First-principles data

Task: estimate the HSE06 result for O on N's site next to S on N's site in BN in F-43m (charge +1, spin 1/2, about Cs symmetry, nucleus: S with 4 B at 1.70 to 1.79 Å, part of the defect, 1.7 Å from the atom with the most spin) (remark: this charge is never the stable one).
Answer: ³³S nuclear quadrupole coupling constant -1.47 MHz, asymmetry parameter η 0.05, Voronoi spin population of the atom 0.060 electrons, local s-channel spin population (PAW-sphere projection) -0.003 electrons, Np↑ − Np↓ in the atom's PAW sphere -0.017 electrons and d-projected spin magnetization within the atom's PAW sphere 0.061 electrons